{"compound": "PdTeI₂", "space_group": "P2₁/m, #11", "system": "+1.5% shear strain between [100] and [010]", "method": "v2-sregTM", "remark": "doubtful: this method may have relaxed the cell to another structure than the given one", "density of electronic states g(E) within roughly 0.2 eV on either side of the Fermi level [states/eV per atom]": 0.082}